Crystal, Method, Result
W substituting for one Si atom at a depth of 4.4 Å in Co/Si-terminated CoSi(100), rev-vdW-DF2, W height above the topmost atoms of the clean surface -4.30 Å; off-center displacement of W 0.14 Å; distance between W and the closest Co atom 2.39 Å; distance between W and the closest Si atom 2.69 Å; net Bader charge of W 0.71 e; largest host-lattice atomic displacement u_max 0.25 Å
tungsten incorporated at one Si lattice site 1.9 Å beneath the TaSi2(10-12) surface (Si-terminated), rev-vdW-DF2, W height above the topmost atoms of the clean surface -1.98 Å; off-center displacement of W 0.20 Å; distance between W and the closest Ta atom 2.61 Å; distance between W and the closest Si atom 2.62 Å; net Bader charge of W -0.14 e; largest host-lattice atomic displacement u_max 0.18 Å